crystal; symmetry; theory; spin-spiral wavenumber q (generalised Bloch theorem) [° per nm]
MnAl4; I4/m; DFT (LDA); 0
orthorhombic thulium manganite; -; LDA+U; 0
Ti2MnMgO6; R3; LDA+U; 0
o-lutetium manganite; -; LDA+U; 0